Computed values

CuPd(110) on Sr-ended SrSnO3(010) (orthorhombic perovskite structure) by r²SCAN+rVV10 (remark: this method failed a lab check: a work of adhesion's change between two substrates) → interface separation energy 1.00 J m-2, work of adhesion (lesser of the work of separation and twice the metal surface energy) 1.00 J m-2, contact angle 119 degrees